| formula | symmetry | case | theory | remark | result |
|---|---|---|---|---|---|
| tetragonal Cs$_{2}$AgCl$_{7}$ | I4/mmm, #139 | (010) slab, d$_{slab}$ = 7.6 Å | HISS | - | electron affinity 5.81 eV |
| ilmenite-type lithium niobate | R$\bar{3}$, #148 | Sn$_\text{Li}$ center, on 1 of 8 sublattice sites | LDA | doubtful: it includes the strain energy of another functional's geometry | substitution energy 4.51 eV |
| orthorhombic YSc$_{4}$Hf | Amm2, #38 | (110) slab, d$_{slab}$ = 8.3 Å | r2SCAN | - | work function 3.20 eV |
| cubic ordered Cd$_{2}$Sn$_{0.5}$Ge$_{0.5}$O$_{4}$ | F$\bar{4}$3m, #216 | neutral Ge$_\text{Sn}$ center, 56-atom supercell | r2SCAN | - | mean outward shift of the defect site's first shell of neighbours -0.181 Å; largest shift of a host atom 0.181 Å |
| orthorhombic Hf$_{2}$ZrCN$_{2}$ | Immm, #71 | - | PBEsol | - | lowest optical phonon at the zone centre (negative if imaginary) 139.2 cm⁻¹ |
| CuRuBr6 | C2/m | sheet, 1 layer | r2SCAN+D3(BJ) | - | largest spin moment on one atom 1.325 μB |
| Cd5ZnS4Se2 | P3m1 | neutral S vacancy (site 4 of 4), 36-atom cell | HSE06 | - | calculated widest gap near the Fermi level 1.720 eV; calculated gap between filled and empty levels 1.720 eV |
| PtPd6Au2 | C2/m | - | PBEsol | - | density of states within about 0.4 eV of the Fermi level 1.436 states/eV per atom |